Formula, Space group, Case, Theory, Remark, Result
Al0.5Ga0.5N(0001) under H coverage, -, "reaction H* + H* → H2(g) (recombinative desorption) at two neighbouring top atoms (Ga-H and Ga-H), top layer 75% H-covered, surface cell of 1.02 nm²", r2SCAN+rVV10, one random arrangement of the alloy, "change in the cell's outward dipole (at the transition state, from the surface before the step) 0.09 e Å; change in the cell's outward dipole (after the step, with any gaseous product gone, from the surface before the step) 0.06 e Å"
bare (110)-oriented tungsten surface, -, "C atom (bonded to H and 2 C, and to W of the surface; C-C 1.49 to 1.50 Å, C-surface W 2.36 Å) of intact adsorbed RuCp2, θ = 0.88 nm⁻²", RPBE ΔSCF on r2SCAN+rVV10 geometries, "not checked against measurements; partly dissociated, with a bond stretched by over 18%", "core-level C 1s binding-energy shift (relative to C bonded to H, 2 C and Ru in gaseous RuCp2, after adding the adsorbate-free surface's work function) -1.02 eV"
tantalum nitride, P-6m2, "iodine diffusing interstitially, at the energy minimum I displaces one N atom and sits on its lattice site", r2SCAN+rVV10 on rescaled r2SCAN geometries, "not checked against measurements; the small cell strains the interstitial, raising its energy; the small cell strains the saddle, raising its energy; a lower path may have been missed", migration barrier for diffusion in three dimensions (without zero-point energy) 7.25 eV; migration barrier for diffusion in three dimensions (with zero-point energy from r2SCAN) 7.24 eV
a-InGaZnO (In:Ga:Zn = 3:2:1), -, "11 O atoms (those within 4 Å of the defect) at an O vacancy (charge 0; the missing O was bonded to 1 In and 2 Ga; nearest metals Ga at 1.5 Å, Ga at 1.7 Å, In at 2.7 Å, Ga at 3.3 Å and Zn at 3.6 Å)", r2SCAN, not checked against measurements; a learned potential made the glass, mean initial-state O 1s binding-energy shift (relative to the same atoms without the defect) -0.08 eV
β-Ga2O3, C2/m, "Al on Ga's site next to Li on Ga's site, charge -1, spin 1/2, on the Ga site with 4 O at a mean 1.84 Å and the Ga site with 6 O at a mean 2.00 Å, about C1 symmetry, nucleus: Ga with 6 O at 1.93 to 2.09 Å, 2.01 Å from the atom with the most spin", DD-PBE0 on HSE06 geometries, the isotropic part lacks core polarization, isotropic ⁶⁹Ga hyperfine coupling a -66.8 MHz; axial ⁶⁹Ga hyperfine coupling b (A∥ = a + 2b) -0.92 MHz
non-crystalline In-Ga oxide of metal composition In:Ga = 1:1, -, "O atom (bonded to 3 In; 3.03 Å from the defect) at an O vacancy with one H 2.6 Å away (charge -1; as H on metal; the missing O was bonded to 2 In and 1 Ga; the metals nearest to the vacant site are Ga at 1.6 Å, In at 1.9 Å, In at 2.0 Å, Ga at 3.6 Å and In at 3.7 Å)", LAK on r2SCAN geometries, "such values missed their lab check; a learned potential made the glass; metals trap two of the electrons, and in HSE06 such forms are almost never as stable as charge +1", quadrupole coupling C_Q of ¹⁷O 3.88 MHz
"hydroxylated m-HfO2(-111) surface (OH coverage: 2.3 nm⁻² terminal, 2.3 nm⁻² bridging)", -, "band of the bend of CH bonded to two C and Ru (mixed with the C-C stretch of CH bonded to two C and Ru; the highest in wavenumber of 6 such; 2 modes per cell) at the reacting site after the step O-H* + RuCp2 → O-Ru(C5H5)* + CpH, in-plane cell area of 1.3 nm²", rev-vdW-DF2, such values missed their lab check in r2SCAN+rVV10; the product may have lower forms, harmonic wavenumber (intensity-weighted mean) 1392 cm-1
second transition state for hydrolysis of the In–As bond in the InAs cluster model In(OH)2(H2O)-AsH2 in water, -, "4 further explicit waters, in pure water, hydrolysis; at this point: In-As breaks", ωB97M-V/SMD//B3LYP-D4, -, In-As Wiberg bond order (bond to the leaving group) 0.15; intrinsic atomic orbital charge on the central In 1.53 e; intrinsic atomic orbital charge on the leaving As 0.16 e